Relaxed structures from a DFT study of Hf(CH3)(NH3)Cp2 adsorbed on Hf/N-terminated HfN(100)

They can include metastable forms and reference structures, such as a clean host or a free molecule. Learned potentials proposed many of the starting structures, and made any amorphous part.

A slab (C11H16Hf61N61, net moment 0.9 μB), relaxed in rev-vdW-DF2 with the first 60 atoms held:
149
Lattice="13.205 0 0 -6.2141 11.6514 0 0 0 27.5" pbc="T T F"
N 0.01 0 6
Hf 8.166 0.388 6
N 3.117 0.777 6
Hf 11.273 1.165 6
N 6.224 1.554 6
Hf 1.175 1.942 6
N 9.331 2.33 6
Hf 4.282 2.719 6
N -0.767 3.107 6
Hf 7.389 3.495 6
N 2.34 3.884 6
Hf 10.496 4.272 6
N 5.447 4.661 6
Hf 0.398 5.049 6
N 8.554 5.437 6
Hf 3.505 5.826 6
N -1.544 6.214 6
Hf 6.613 6.603 6
N 1.563 6.991 6
Hf -3.485 7.379 6
N 4.671 7.768 6
Hf -0.378 8.156 6
N 7.778 8.544 6
Hf 2.729 8.933 6
N -2.32 9.321 6
Hf 5.836 9.71 6
N 0.787 10.098 6
Hf -4.262 10.486 6
N 3.894 10.875 6
Hf -1.155 11.263 6
Hf 0.01 0 8.265
N 8.166 0.388 8.265
Hf 3.117 0.777 8.265
N 11.273 1.165 8.265
Hf 6.224 1.554 8.265
N 1.175 1.942 8.265
Hf 9.331 2.33 8.265
N 4.282 2.719 8.265
Hf -0.767 3.107 8.265
N 7.389 3.495 8.265
Hf 2.34 3.884 8.265
N 10.496 4.272 8.265
Hf 5.447 4.661 8.265
N 0.398 5.049 8.265
Hf 8.554 5.437 8.265
N 3.505 5.826 8.265
Hf -1.544 6.214 8.265
N 6.613 6.603 8.265
Hf 1.563 6.991 8.265
N -3.485 7.379 8.265
Hf 4.671 7.768 8.265
N -0.378 8.156 8.265
Hf 7.778 8.544 8.265
N 2.729 8.933 8.265
Hf -2.32 9.321 8.265
N 5.836 9.71 8.265
Hf 0.787 10.098 8.265
N -4.262 10.486 8.265
Hf 3.894 10.875 8.265
N -1.155 11.263 8.265
Hf 8.161 0.377 10.549
Hf 11.274 1.166 10.532
Hf 1.172 1.944 10.53
Hf 4.281 2.72 10.532
Hf 7.391 3.497 10.533
Hf 10.496 4.272 10.529
Hf 0.398 5.047 10.53
Hf 3.507 5.825 10.531
Hf 6.615 6.601 10.53
Hf -3.487 7.378 10.531
Hf -0.371 8.168 10.535
Hf 2.719 8.94 10.534
Hf 5.837 9.71 10.531
Hf -4.265 10.487 10.531
Hf -1.144 11.256 10.535
N 0.01 0.001 10.568
N 3.121 0.774 10.571
N 6.223 1.554 10.562
N 9.329 2.326 10.571
N -0.768 3.108 10.569
N 2.339 3.884 10.567
N 5.448 4.661 10.567
N 8.556 5.437 10.57
N -1.54 6.219 10.574
N 1.564 6.99 10.569
N 4.667 7.77 10.575
N 7.778 8.544 10.568
N -2.321 9.321 10.568
N 0.787 10.096 10.565
N 3.896 10.873 10.571
Hf 0.011 0.001 12.725
Hf 3.111 0.78 12.718
Hf 6.219 1.562 12.709
Hf 9.338 2.34 12.726
Hf -0.766 3.106 12.725
Hf 2.341 3.883 12.722
Hf 5.448 4.663 12.723
Hf 8.553 5.438 12.727
Hf -1.546 6.21 12.725
Hf 1.565 6.987 12.718
Hf 4.674 7.765 12.726
Hf 7.777 8.545 12.723
Hf -2.325 9.319 12.716
Hf 3.906 10.873 12.723
N -0.383 8.147 12.839
N 2.736 8.925 12.842
Hf 0.787 10.091 12.793
N -1.167 11.269 12.841
N 8.169 0.397 12.876
N 11.277 1.167 12.856
N 1.175 1.943 12.858
N 4.281 2.719 12.86
N 7.388 3.498 12.862
N 10.499 4.275 12.855
N 0.399 5.049 12.855
N 3.506 5.825 12.856
N 6.613 6.603 12.858
N -3.485 7.379 12.855
N 5.839 9.709 12.854
N -4.262 10.486 12.858
H 0.194 10.876 14.898
H 8.457 0.704 15.147
H 1.784 9.961 15.117
H 0.206 9.174 15.527
C 0.756 10.127 15.489
H 5.706 1.96 15.909
H -1.876 11.3 15.961
N 8.535 0.93 16.16
H 8.313 1.929 16.247
H 9.53 0.84 16.393
C 4.782 0.143 16.823
C 5.524 1.348 16.794
H 2.399 8.409 17.066
H 4.064 10.469 17.439
Hf 0.942 11.241 17.524
C 2.323 9.148 17.86
C 5.963 1.643 18.124
C 3.192 10.244 18.052
C -1.455 11.316 18.156
H 6.48 2.543 18.449
H -1.954 10.414 18.502
C 1.307 9.202 18.851
C 5.473 0.6 18.967
H 0.504 8.481 18.982
C 2.737 10.998 19.176
H 9.445 0.207 19.62
C 1.574 10.336 19.68
H 5.585 0.552 20.045
H 1.021 10.615 20.571

A slab (C11H16Hf61N61), relaxed in rev-vdW-DF2 with the first 60 atoms held:
149
Lattice="13.205 0 0 -6.2141 11.6514 0 0 0 27.5" pbc="T T F"
N 0.01 0 6
Hf 8.166 0.388 6
N 3.117 0.777 6
Hf 11.273 1.165 6
N 6.224 1.554 6
Hf 1.175 1.942 6
N 9.331 2.33 6
Hf 4.282 2.719 6
N -0.767 3.107 6
Hf 7.389 3.495 6
N 2.34 3.884 6
Hf 10.496 4.272 6
N 5.447 4.661 6
Hf 0.398 5.049 6
N 8.554 5.437 6
Hf 3.505 5.826 6
N -1.544 6.214 6
Hf 6.613 6.603 6
N 1.563 6.991 6
Hf -3.485 7.379 6
N 4.671 7.768 6
Hf -0.378 8.156 6
N 7.778 8.544 6
Hf 2.729 8.933 6
N -2.32 9.321 6
Hf 5.836 9.71 6
N 0.787 10.098 6
Hf -4.262 10.486 6
N 3.894 10.875 6
Hf -1.155 11.263 6
Hf 0.01 0 8.265
N 8.166 0.388 8.265
Hf 3.117 0.777 8.265
N 11.273 1.165 8.265
Hf 6.224 1.554 8.265
N 1.175 1.942 8.265
Hf 9.331 2.33 8.265
N 4.282 2.719 8.265
Hf -0.767 3.107 8.265
N 7.389 3.495 8.265
Hf 2.34 3.884 8.265
N 10.496 4.272 8.265
Hf 5.447 4.661 8.265
N 0.398 5.049 8.265
Hf 8.554 5.437 8.265
N 3.505 5.826 8.265
Hf -1.544 6.214 8.265
N 6.613 6.603 8.265
Hf 1.563 6.991 8.265
N -3.485 7.379 8.265
Hf 4.671 7.768 8.265
N -0.378 8.156 8.265
Hf 7.778 8.544 8.265
N 2.729 8.933 8.265
Hf -2.32 9.321 8.265
N 5.836 9.71 8.265
Hf 0.787 10.098 8.265
N -4.262 10.486 8.265
Hf 3.894 10.875 8.265
N -1.155 11.263 8.265
Hf 8.157 0.401 10.534
Hf 11.266 1.168 10.534
Hf 1.174 1.941 10.532
Hf 4.298 2.713 10.534
Hf 7.385 3.481 10.487
Hf 10.49 4.265 10.539
Hf 0.399 5.049 10.531
Hf 3.509 5.824 10.535
Hf 6.611 6.598 10.539
Hf -3.485 7.381 10.532
Hf -0.378 8.157 10.531
Hf 2.729 8.931 10.532
Hf 5.835 9.709 10.531
Hf -4.262 10.486 10.533
Hf -1.147 11.274 10.533
N 0.007 0 10.569
N 3.12 0.78 10.575
N 6.228 1.558 10.58
N 9.326 2.33 10.579
N -0.77 3.108 10.572
N 2.347 3.88 10.575
N 5.451 4.657 10.58
N 8.552 5.433 10.575
N -1.547 6.21 10.57
N 1.564 6.99 10.568
N 4.673 7.766 10.572
N 7.777 8.541 10.57
N -2.316 9.326 10.568
N 0.791 10.103 10.585
N 3.887 10.878 10.582
N 7.399 3.523 12.639
Hf 3.11 0.774 12.726
Hf -0.769 3.102 12.725
Hf 2.338 3.887 12.723
Hf 8.555 5.439 12.743
Hf -1.54 6.218 12.721
Hf 1.566 6.988 12.723
Hf 4.667 7.763 12.727
Hf 7.779 8.547 12.723
Hf -2.321 9.319 12.721
Hf 0.789 10.086 12.739
Hf 3.899 10.871 12.732
Hf -6.206 11.65 12.723
N 8.168 0.377 12.818
Hf 9.309 2.345 12.789
N 4.276 2.716 12.837
N 10.5 4.276 12.844
Hf 5.465 4.651 12.762
N 11.263 1.165 12.867
Hf 6.221 1.546 12.863
N 1.172 1.942 12.858
N 0.397 5.047 12.857
N 3.509 5.818 12.869
N 6.615 6.602 12.854
N -3.483 7.381 12.862
N -0.378 8.155 12.859
N 2.731 8.927 12.853
N 5.836 9.707 12.857
N -4.262 10.486 12.861
N -1.153 11.267 12.86
C 6.764 2.301 15.059
C 8.284 2.487 15.202
C 6.286 3.72 15.323
H 8.993 1.669 15.369
H 5.233 4.001 15.397
C 8.596 3.875 15.486
C 7.402 4.617 15.529
H 9.593 4.265 15.681
H 7.324 5.681 15.755
H 6.32 1.588 15.877
H 7.964 0.135 16.714
Hf 7.25 2.91 17.312
H 10.145 2.698 17.541
H 4.414 4.292 17.452
N 7.843 0.63 17.606
H 8.745 0.587 18.097
C 5.143 3.876 18.14
H 7.172 0.085 18.153
C 9.373 3.088 18.231
H 4.477 1.743 18.334
H 9.685 4.111 18.5
C 5.176 2.531 18.605
H 6.417 5.655 18.659
C 6.19 4.599 18.789
H 9.457 2.492 19.162
C 6.236 2.438 19.56
C 6.847 3.707 19.676
H 6.524 1.547 20.114
H 7.698 3.948 20.305

A slab (C11H16Hf61N61), relaxed in rev-vdW-DF2 with the first 60 atoms held:
149
Lattice="13.205 0 0 -6.2141 11.6514 0 0 0 27.5" pbc="T T F"
N 0.01 0 6
Hf 8.166 0.388 6
N 3.117 0.777 6
Hf 11.273 1.165 6
N 6.224 1.554 6
Hf 1.175 1.942 6
N 9.331 2.33 6
Hf 4.282 2.719 6
N -0.767 3.107 6
Hf 7.389 3.495 6
N 2.34 3.884 6
Hf 10.496 4.272 6
N 5.447 4.661 6
Hf 0.398 5.049 6
N 8.554 5.437 6
Hf 3.505 5.826 6
N -1.544 6.214 6
Hf 6.613 6.603 6
N 1.563 6.991 6
Hf -3.485 7.379 6
N 4.671 7.768 6
Hf -0.378 8.156 6
N 7.778 8.544 6
Hf 2.729 8.933 6
N -2.32 9.321 6
Hf 5.836 9.71 6
N 0.787 10.098 6
Hf -4.262 10.486 6
N 3.894 10.875 6
Hf -1.155 11.263 6
Hf 0.01 0 8.265
N 8.166 0.388 8.265
Hf 3.117 0.777 8.265
N 11.273 1.165 8.265
Hf 6.224 1.554 8.265
N 1.175 1.942 8.265
Hf 9.331 2.33 8.265
N 4.282 2.719 8.265
Hf -0.767 3.107 8.265
N 7.389 3.495 8.265
Hf 2.34 3.884 8.265
N 10.496 4.272 8.265
Hf 5.447 4.661 8.265
N 0.398 5.049 8.265
Hf 8.554 5.437 8.265
N 3.505 5.826 8.265
Hf -1.544 6.214 8.265
N 6.613 6.603 8.265
Hf 1.563 6.991 8.265
N -3.485 7.379 8.265
Hf 4.671 7.768 8.265
N -0.378 8.156 8.265
Hf 7.778 8.544 8.265
N 2.729 8.933 8.265
Hf -2.32 9.321 8.265
N 5.836 9.71 8.265
Hf 0.787 10.098 8.265
N -4.262 10.486 8.265
Hf 3.894 10.875 8.265
N -1.155 11.263 8.265
Hf 8.164 0.388 10.531
Hf 11.289 1.157 10.52
Hf 1.174 1.918 10.531
Hf 4.28 2.708 10.533
Hf 7.387 3.499 10.529
Hf 10.498 4.273 10.535
Hf 0.395 5.046 10.535
Hf 3.506 5.828 10.529
Hf 6.614 6.603 10.53
Hf -3.485 7.377 10.533
Hf -0.375 8.153 10.532
Hf 2.729 8.93 10.53
Hf 5.846 9.725 10.534
Hf -4.271 10.504 10.537
Hf -1.162 11.268 10.534
N 0.007 0.004 10.562
N 3.116 0.776 10.579
N 6.225 1.554 10.568
N 9.337 2.327 10.573
N -0.763 3.1 10.584
N 2.337 3.875 10.571
N 5.442 4.658 10.571
N 8.555 5.437 10.566
N -1.543 6.213 10.567
N 1.565 6.988 10.567
N 4.676 7.774 10.571
N 7.781 8.549 10.575
N -2.324 9.324 10.574
N 0.784 10.098 10.57
N 3.896 10.877 10.573
Hf 6.228 1.554 12.72
Hf 9.326 2.333 12.717
Hf -0.77 3.102 12.749
Hf 2.347 3.897 12.712
Hf 5.452 4.664 12.722
Hf 8.556 5.436 12.722
Hf -1.542 6.211 12.724
Hf 1.563 6.991 12.723
Hf 4.668 7.764 12.721
Hf 7.78 8.536 12.722
Hf -2.315 9.314 12.719
Hf 0.788 10.095 12.722
Hf 3.887 10.874 12.721
Hf 3.134 0.778 12.793
N 11.249 1.172 12.781
N 1.184 1.95 12.782
N 4.288 2.727 12.836
N 5.831 9.701 12.847
N -4.257 10.478 12.836
N -1.147 11.258 12.849
N 8.168 0.389 12.859
N 7.389 3.497 12.86
N 10.496 4.266 12.864
N 0.402 5.044 12.863
N 3.507 5.827 12.856
N 6.614 6.603 12.858
N -3.484 7.379 12.862
N -0.377 8.153 12.86
N 2.73 8.931 12.86
Hf 6.987 11.642 12.855
H 2.466 1.534 14.901
C -0.194 0.396 15.142
H -2.897 11.562 15.138
H 0.573 2.571 15.19
H -5.3 11.43 15.175
C 2.953 0.841 15.621
C -0.022 1.79 15.667
H 3.849 1.372 16.003
H -4.277 9.018 16.153
H 5.571 10.415 16.15
C 5.958 11.432 16.2
C -0.72 1.94 16.912
Hf 1.145 0.269 17.065
C -4.344 9.589 17.078
C 11.864 0.722 17.224
H -2.264 10.393 17.321
H -0.791 2.854 17.501
H 1.807 2.975 17.657
C -3.27 10.281 17.715
H 6.758 9.217 17.772
C 7.72 9.693 17.933
H 11.263 0.525 18.111
H 3.131 2.102 18.085
N 2.109 2.136 18.161
C -3.748 10.815 18.931
H 1.865 2.268 19.145
C -5.123 10.472 19.075
H -3.164 11.404 19.636
H 7.449 10.692 19.93

A slab (C11H16Hf61N61), relaxed in rev-vdW-DF2 with the first 60 atoms held:
149
Lattice="13.205 0 0 -6.2141 11.6514 0 0 0 27.5" pbc="T T F"
N 0.01 0 6
Hf 8.166 0.388 6
N 3.117 0.777 6
Hf 11.273 1.165 6
N 6.224 1.554 6
Hf 1.175 1.942 6
N 9.331 2.33 6
Hf 4.282 2.719 6
N -0.767 3.107 6
Hf 7.389 3.495 6
N 2.34 3.884 6
Hf 10.496 4.272 6
N 5.447 4.661 6
Hf 0.398 5.049 6
N 8.554 5.437 6
Hf 3.505 5.826 6
N -1.544 6.214 6
Hf 6.613 6.603 6
N 1.563 6.991 6
Hf -3.485 7.379 6
N 4.671 7.768 6
Hf -0.378 8.156 6
N 7.778 8.544 6
Hf 2.729 8.933 6
N -2.32 9.321 6
Hf 5.836 9.71 6
N 0.787 10.098 6
Hf -4.262 10.486 6
N 3.894 10.875 6
Hf -1.155 11.263 6
Hf 0.01 0 8.265
N 8.166 0.388 8.265
Hf 3.117 0.777 8.265
N 11.273 1.165 8.265
Hf 6.224 1.554 8.265
N 1.175 1.942 8.265
Hf 9.331 2.33 8.265
N 4.282 2.719 8.265
Hf -0.767 3.107 8.265
N 7.389 3.495 8.265
Hf 2.34 3.884 8.265
N 10.496 4.272 8.265
Hf 5.447 4.661 8.265
N 0.398 5.049 8.265
Hf 8.554 5.437 8.265
N 3.505 5.826 8.265
Hf -1.544 6.214 8.265
N 6.613 6.603 8.265
Hf 1.563 6.991 8.265
N -3.485 7.379 8.265
Hf 4.671 7.768 8.265
N -0.378 8.156 8.265
Hf 7.778 8.544 8.265
N 2.729 8.933 8.265
Hf -2.32 9.321 8.265
N 5.836 9.71 8.265
Hf 0.787 10.098 8.265
N -4.262 10.486 8.265
Hf 3.894 10.875 8.265
N -1.155 11.263 8.265
Hf 8.165 0.39 10.532
Hf 11.273 1.165 10.533
Hf 1.175 1.941 10.532
Hf 4.287 2.728 10.54
Hf 7.381 3.499 10.535
Hf 10.497 4.272 10.531
Hf 0.402 5.051 10.539
Hf 3.518 5.836 10.488
Hf 6.596 6.603 10.532
Hf -3.483 7.38 10.531
Hf -0.376 8.155 10.534
Hf 2.74 8.923 10.536
Hf 5.827 9.698 10.533
Hf -4.262 10.487 10.531
Hf -1.154 11.265 10.531
N 3.12 0.782 10.574
N 6.222 1.556 10.579
N 9.329 2.332 10.57
N -0.764 3.109 10.571
N 2.344 3.889 10.572
N 5.445 4.666 10.58
N 8.549 5.441 10.575
N -1.541 6.213 10.571
N 1.569 6.99 10.577
N 4.669 7.762 10.582
N 7.774 8.539 10.576
N -2.32 9.323 10.567
N 0.793 10.095 10.575
N 3.892 10.871 10.576
N -6.207 11.646 10.567
N 3.485 5.808 12.642
Hf 0.011 0.002 12.72
Hf 3.115 0.773 12.727
Hf 6.228 1.557 12.736
Hf 9.331 2.332 12.724
Hf -0.769 3.104 12.724
Hf 2.34 3.885 12.739
Hf 8.559 5.434 12.721
Hf -1.541 6.219 12.725
Hf 7.787 8.548 12.723
Hf -2.316 9.322 12.721
Hf 0.782 10.098 12.725
Hf 3.892 10.882 12.727
N 4.28 2.716 12.846
Hf 5.428 4.673 12.798
N 6.629 6.609 12.816
Hf 1.578 6.981 12.754
N 2.729 8.939 12.839
N 8.166 0.39 12.857
N 11.273 1.165 12.861
N 1.174 1.94 12.862
N 7.386 3.506 12.869
N 10.497 4.273 12.857
N 0.398 5.048 12.853
N -3.483 7.38 12.857
Hf 4.674 7.773 12.865
N -0.372 8.157 12.868
N 5.835 9.704 12.86
N -4.262 10.487 12.86
N -1.154 11.263 12.855
C 4.293 6.92 15.074
C 4.803 5.463 15.189
C 2.812 6.723 15.337
H 5.843 5.216 15.425
H 2.095 7.545 15.404
C 3.677 4.579 15.469
C 2.491 5.334 15.511
H 3.738 3.498 15.607
H 1.496 4.937 15.716
H 4.774 7.613 15.871
H 6.897 6.502 16.838
Hf 4.003 6.211 17.309
H 5.332 3.675 17.474
H 1.242 7.7 17.505
C 6.239 6.754 17.69
H 6.4 7.827 17.889
H 3.424 9.222 18.027
N 4.821 4.185 18.202
C 2.061 7.439 18.169
C 3.203 8.246 18.454
H 4.13 3.539 18.593
H 6.673 6.229 18.568
H 5.505 4.404 18.935
C 2.146 6.25 18.95
H 1.406 5.455 18.988
C 3.974 7.567 19.44
C 3.329 6.349 19.743
H 4.911 7.915 19.863
H 3.679 5.608 20.459
